## h-BN, Al_B-Be_B complex, at the measured lattice, charge 0, spin 1/2, about C1 symmetry, nucleus: N with 3 B at 1.43 to 1.47 Å, 2.4 Å from the atom with the most spin
HSE06 hybrid DFT results
principal component of A(¹⁴N) with the smallest absolute value: 2.13 MHz
nitrogen-14 hyperfine interaction tensor eigenvalue with the middle absolute value: 2.53 MHz
largest-magnitude principal value of the ¹⁴N hyperfine tensor: 10.3 MHz
core contribution to A_iso(¹⁴N): -2.54 MHz

## wurtzite AlN, Ge_Al-Vac_N complex, charge +1, spin 1/2, about Cs symmetry, nucleus: N with 4 Al at 1.86 to 1.92 Å, 4.36 Å from the atom with the most spin, mean of 2 alike
HSE06 hybrid DFT results
principal component of A(¹⁴N) with the smallest absolute value: 7.61 MHz
nitrogen-14 hyperfine interaction tensor eigenvalue with the middle absolute value: 7.67 MHz
largest-magnitude principal value of the ¹⁴N hyperfine tensor: 11.4 MHz
core contribution to A_iso(¹⁴N): -1.02 MHz

## wurtzite GaN (space group P63mc), Sc on Ga's site next to a vacancy of Ga, charge 0, spin 3/2, about Cs symmetry, nucleus: N with 3 Ga at 1.92 to 1.94 Å, with the most spin, mean of 2 alike
HSE06 hybrid DFT results
principal component of A(¹⁴N) with the smallest absolute value: -0.10 MHz
nitrogen-14 hyperfine interaction tensor eigenvalue with the middle absolute value: -0.13 MHz
largest-magnitude principal value of the ¹⁴N hyperfine tensor: 37.2 MHz
core contribution to A_iso(¹⁴N): -12.7 MHz

## bixbyite In2O3, Mg_In-N_O complex, charge +1, spin 1/2, on the In site with 6 O at a mean 2.19 Å, about C1 symmetry, nucleus: N with 1 O at 1.37 Å, 2 In at 2.27 to 2.29 Å and 1 Mg at 2.34 Å, part of the defect and with the most spin
HSE06 hybrid DFT results
principal component of A(¹⁴N) with the smallest absolute value: -3.53 MHz
nitrogen-14 hyperfine interaction tensor eigenvalue with the middle absolute value: -7.38 MHz
largest-magnitude principal value of the ¹⁴N hyperfine tensor: 98.9 MHz
core contribution to A_iso(¹⁴N): -35.3 MHz

## beta-Si3N4 (space group P63/m, #176), Bi_Si, charge -2, spin 1/2, about Cs symmetry, nucleus: N with 2 Si at 1.66 to 1.67 Å and 1 Bi at 2.39 Å, 2.39 Å from the atom with the most spin, mean of 2 alike
HSE06 hybrid DFT results
principal component of A(¹⁴N) with the smallest absolute value: 22.8 MHz
nitrogen-14 hyperfine interaction tensor eigenvalue with the middle absolute value: 22.9 MHz
largest-magnitude principal value of the ¹⁴N hyperfine tensor: 35.7 MHz
core contribution to A_iso(¹⁴N): -3.79 MHz

## sinoite (Si2N2O), Al_Si-B_Si complex, charge +1, spin 3/2, about C1 symmetry, nucleus: N with 1 B at 1.66 Å and 2 Si at 1.81 to 1.82 Å, 2.58 Å from the atom with the most spin
HSE06 hybrid DFT results
principal component of A(¹⁴N) with the smallest absolute value: -0.91 MHz
nitrogen-14 hyperfine interaction tensor eigenvalue with the middle absolute value: -1.87 MHz
largest-magnitude principal value of the ¹⁴N hyperfine tensor: 35.3 MHz
core contribution to A_iso(¹⁴N): -12.6 MHz